{"compound": "Cs2PdF4", "space_group": "P4/mmm, No. 123", "method": "HSE06", "calculated smallest direct band-gap energy E_g,dir [eV]": 4.08, "calculated E_gap with SO coupling [eV]": 4.02}
{"compound": "K3Y3ZrSe8", "space_group": "R-3m", "method": "HSE06", "calculated smallest direct band-gap energy E_g,dir [eV]": 2.23, "calculated E_gap with SO coupling [eV]": 2.07, "calculated lowest direct bandgap including spin-orbit interaction [eV]": 2.07}